DFT results

r²SCAN predicts that Li$_{3}$MnSb$_{2}$ (P$\bar{4}$m2, no. 115) has an average volume per atom of 21 A^3/atom.
As measured, Lu2O3 (Ia-3) has a formation enthalpy of -1878.2 kJ/mol, or -3.8932 eV/atom (298.15 K). r²SCAN predicts that Lu$_{2}$O$_{3}$ (P$\bar{4}$m2, no. 115) has a ΔE$_{f}$ of -3.5 eV/atom.
r²SCAN predicts that CuFe$_{2}$S$_{3}$Br (Cm, no. 8) has a largest site-resolved magnetic moment of 3.38 μB, a net magnetization of 0.00 T and a lowest energy among non-FM spin configurations, referenced to FM of -461 meV per magnetic atom.
HSE06 predicts that MnVO$_{3}$ (P1, no. 1) has a ΔE$_{f}$ of -2.3 eV/atom.
r²SCAN gives Mn3Fe2O2F8 (P-421m) a magnetic moment per atom of 0.0 μB per atom.
r²SCAN gives BaSnAs (P4/nmm, no. 129) a ΔE$_{f}$ of -0.9 eV/atom.
r2SCAN+rVV10 predicts that Th$_{2}$Se$_{3}$S (Pmn2$_{1}$, no. 31) has a ΔE$_{f}$ of -2.1 eV/atom.
r2SCAN+rVV10 gives SbSiI$_{6}$Cl (P$\bar{3}$, no. 147) a magnetic moment per atom of 0.0 μB per atom.
r²SCAN predicts that Mn5Co10Sn2Sb3 (C2/m) has a ΔE$_{f}$ of -0.2 eV/atom.
In the lab, Ti2O3 (α-Al2O3 type, R-3c) shows a shear modulus of 94.51 GPa (296 K, Hill average of single-crystal constants, ultrasonic pulse). GGA-PBE gives Th2S3-type Ti$_{2}$O$_{3}$ (Pnma, no. 62) a G-modulus of 145 GPa and a Young's modulus of 360 GPa.
DD-r2SCANH with spin-orbit coupling gives Hg$_{2}$PtI$_{6}$ (P$\bar{1}$, no. 2) a computed bandgap of 2.2 eV.
r²SCAN predicts that Fe$_{4}$RuRh$_{3}$ (P4/mmm, no. 123) has a ΔE$_{f}$ of -0.2 eV/atom.